Calculations on NiSbTe (Pmn2₁, No. 31) with PET-OMat-S (machine-learned potential) yield a formation energy per atom of -0.22 eV atom⁻¹. With PET-MAD-S 1.6 (machine-learned potential), we obtain for NiAs-type magnesia (P6₃/mmc, No. 194) an orientation-averaged phonon thermal conductivity at room temperature of 34.02 W m-1 K-1, a 300 K lattice thermal conductivity (LTC) transverse to the c axis of 29.26 W m-1 K-1, a phonon thermal conductivity along the c-axis at room temperature of 43.56 W m-1 K-1 and an orientation-averaged phonon thermal conductivity at room temperature for isotopically pure material of 36.86 W m-1 K-1. Measurements on MgO (Fm-3m) find a thermal conductivity of 36 W/(m K) (filler material) and a thermal conductivity of 38 W/(m K) (polycrystal, 311 K, spectroscopically pure). Measurements on MgO (cubic, Fm-3m) find a thermal conductivity of 37.7 W/(m K) (311 K). With DFT-HSE06, we obtain for Sb₂O₂Se (I4/mmm, No. 139) a calculated Eg^dir of 1.578 eV and a harmonic mean of the directional hole effective masses of 0.427 m₀. Calculations on Ge₃Si₂C (P3m1, No. 156) ((112̄0)-plane biaxial strain: +2.4%, cell clamped out of plane) with DFT-PBEsol yield a near-Fermi-level density of states (DOS, window half-width ≈ 0.2 eV) of 0.096 states/eV per atom, a ΔE vs. the undeformed cell of 14.37 meV atom⁻¹ and a direction-averaged in-plane stress σip (positive for tension) of 5.006 GPa. Calculations on VRuPdAu (Pmmm, No. 47) with DFT (LDA) yield a magnetization M of 0.09 Bohr magnetons per atom. Calculations on BiYF₆ (Fm3̄m, No. 225) with r²SCAN+D3(BJ)-ATM (remark: without LO-TO splitting) yield an ω_max(Γ) of 576 cm^-1. With rMS-RPBEl, we obtain for ZnHfN₂ (P3m1, No. 156) (+4.5% strain along [0001], no Poisson relaxation) a ΔE vs. the undeformed cell of 25.84 meV atom⁻¹ and an applied uniaxial stress (σ > 0 for tension) of 14.41 GPa. With DFT-HSE06, we obtain for Al₂TaAsO₈ (Cmmm, No. 65) a cell volume per atom of 9.6 Å³ per atom.